According to HSE, La on Hf's site next to Zr on Hf's site in monoclinic HfO2 (space group P21/c) (charge +1, spin 1, about C1 symmetry, nucleus: Hf with 7 O at 2.02 to 2.45 Å, 5.06 Å from the atom with the most spin) (remark: the isotropic part lacks core polarization) has an A_iso(¹⁷⁷Hf) of -11.5 MHz and a dipolar ¹⁷⁷Hf hyperfine coupling constant T (A∥ = a_iso + 2T) of -0.50 MHz.
At the r²SCAN+rVV10 level, a surface Ru atom (bonded to O and 9 Ru, and to 2 C and Cr of the adsorbate; 0.9 Å below the adsorbate-free surface's top heavy atom; one of 3 alike) beside intact adsorbed Cr(CO)6 on Ru(0001) with one hcp-bound O atom per four top-layer Ru atoms (2×2 periodicity) (surface concentration Γ = 0.99 nm⁻²) (remark: at best metastable, as a reacted form is lower) shows a d(Ru–O) of 2.04 Å, a shortest Ru–Ru bond length of 2.69 Å, a max. Ru-Ru bond distance of 2.81 Å, a r(Ru_surf–C_ads) of 2.21 Å and a r(Ru_surf–Cr_ads) of 2.73 Å.